DFT results

Compound, Space group, Functional, Remark, Energy of mixing from Pd2Ge and Pd2Si in the P31m structure [meV/atom]
Pd6SiGe2, No. 174, r2SCAN meta-GGA, doubtful: it includes the strain energy of another functional's geometry, 4.116